{"formula": "zinc-blende SiC", "case": "Zn incorporated on the Si sublattice, charge -2, no free-carrier scattering, 1e20 defects/cm³, 300 K, relaxation-time approximation", "xc": "r²SCAN + T-matrix and Boltzmann transport", "remark": "this method missed its lab check on dopants that give free carriers; the defect's scattering is probably a little low; may not be converged in the phonon mesh", "cut-off frequency below which phonon modes account for 50% of the lattice heat conduction [THz]": 2.2, "phonon MFP at 50% thermal conductivity accumulation [nm]": 2100}
{"formula": "bixbyite In2O3", "case": "Fe incorporated on the In sublattice, S6-symmetric In site, neutral, 5 unpaired electrons, 1e20 defects/cm³, 300 K, relaxation-time approximation", "xc": "HSE06 (partly with r²SCAN force constants) + T-matrix and Boltzmann transport", "remark": "the same calculation in r2SCAN missed its lab check; leaves out scattering by the defect's spin or reorientation", "cut-off frequency below which phonon modes account for 50% of the lattice heat conduction [THz]": 1.6, "phonon MFP at 50% thermal conductivity accumulation [nm]": 120}
{"formula": "alpha-Al2O3", "case": "As at an interstitial site, charge +3, no free-carrier scattering, 1e20 defects/cm³, 300 K, relaxation-time approximation", "xc": "PBEsol (partly with r²SCAN force constants) + T-matrix and Boltzmann transport", "remark": "the same calculation in r2SCAN missed its lab check on dopants that give free carriers; the defect's scattering is probably a little low", "cut-off frequency below which phonon modes account for 50% of the lattice heat conduction [THz]": 3.5, "phonon MFP at 50% thermal conductivity accumulation [nm]": 67}
{"formula": "AlN", "case": "Hf incorporated on the Al sublattice, charge +1, no free-carrier scattering, 1e20 defects/cm³, 300 K, relaxation-time approximation", "xc": "HSE06 (partly with r²SCAN force constants) + T-matrix and Boltzmann transport", "remark": "the same calculation in r2SCAN missed its lab check on dopants that give free carriers; the defect's scattering is probably a little low", "cut-off frequency below which phonon modes account for 50% of the lattice heat conduction [THz]": 7.1, "phonon MFP at 50% thermal conductivity accumulation [nm]": 45}
{"formula": "β-Ga2O3", "sg": "C2/m", "case": "300 K, relaxation-time approximation", "xc": "PBEsol (partly with r²SCAN force constants) + Boltzmann transport (3- and 4-phonon and isotope scattering)", "cut-off frequency below which phonon modes account for 10% of the lattice heat conduction [THz]": 0.69, "cut-off frequency below which phonon modes account for 50% of the lattice heat conduction [THz]": 2.2, "cut-off frequency below which phonon modes account for 90% of the lattice heat conduction [THz]": 6.3}
{"formula": "InAs", "case": "B incorporated on the In sublattice, neutral, 1e20 defects/cm³, 300 K, relaxation-time approximation", "xc": "PBEsol (partly with r²SCAN force constants) + T-matrix and Boltzmann transport", "remark": "the same calculation in r2SCAN missed its lab check; the host's gap nearly or wholly closes in this functional", "cut-off frequency below which phonon modes account for 50% of the lattice heat conduction [THz]": 0.86, "phonon MFP at 50% thermal conductivity accumulation [nm]": 360}
{"formula": "ZnO", "case": "In incorporated on the Zn sublattice, charge +1, no free-carrier scattering, 1e20 defects/cm³, 300 K, relaxation-time approximation", "xc": "HSE06 (partly with r²SCAN force constants) + T-matrix and Boltzmann transport", "remark": "the same calculation in r2SCAN missed its lab check on dopants that give free carriers; the defect's scattering is probably a little low", "cut-off frequency below which phonon modes account for 50% of the lattice heat conduction [THz]": 1.9, "phonon MFP at 50% thermal conductivity accumulation [nm]": 160}
{"formula": "ZnInGaO4", "sg": "R3m", "case": "Au incorporated on the Zn sublattice, ordered model, charge +1, no free-carrier scattering, 1e20 defects/cm³, 300 K, relaxation-time approximation", "xc": "HSE06 (partly with r²SCAN force constants) + T-matrix and Boltzmann transport", "remark": "the same calculation in r2SCAN missed its lab check on dopants that give free carriers; the defect's scattering is probably a little low; the real, disordered material conducts heat much less well", "cut-off frequency below which phonon modes account for 50% of the lattice heat conduction [THz]": 1.3, "phonon MFP at 50% thermal conductivity accumulation [nm]": 230}